tetragonal GaCd2AgS4 (I-42m), substitutional Ni on the Ga site (Ni_Ga), at the chemical potential limit most favorable to the defect by r2SCAN with HSE06 band edges (remark: further charges may be stable) -> formation energy with Fermi level in mid gap 0.93 eV
trigonal Nb2ZnBa3O9 (P-3m1), substitutional N on the O site (N_O), Wyckoff 6i, x = 0.17, y = 0.83, z = 0.68, growth conditions giving the defect its lowest formation energy by r2SCAN with HSE06 band edges (remark: further charges may be stable) -> formation energy with Fermi level in mid gap 2.08 eV
monoclinic NbAlSr4O8 (P21/c), substitutional N on the O site (N_O), Wyckoff site 4e at 0.05, 0.71, 0.87, growth conditions giving the lowest defect formation energy by r2SCAN with HSE06 band edges (remark: further charges may be stable) -> formation energy with Fermi level in mid gap 1.50 eV
cubic Rh2ZnSe4 (Fd-3m), interstitial Rh (Rh_i), at the chemical potential limit most favorable to the defect by r2SCAN with HSE06 band edges (remark: further charges may be stable) -> formation energy with Fermi level in mid gap 2.15 eV
rutile MgF2 (P42/mnm), Y on Mg's site, in the growth that favours it most by r2SCAN with HSE06 band edges (remark: further charges may be stable) -> formation energy with Fermi level in mid gap -1.11 eV
Sr2CoTaO6 (Fm-3m), La on Sr's site, in the growth that favours it most by r2SCAN with HSE06 band edges (remark: further charges may be stable) -> formation energy with Fermi level in mid gap -0.63 eV
tetragonal Zn2YLaAs2O2 (P4mm), interstitial H (H_i), at the chemical potential limit most favorable to the defect by r2SCAN with HSE06 band edges -> formation energy with Fermi level in mid gap 1.79 eV
tetragonal BeCN2 (I-4m2), N vacancy (V_N), in equilibrium with the host's decomposition products by r2SCAN with HSE06 band edges -> formation energy with Fermi level in mid gap 3.08 eV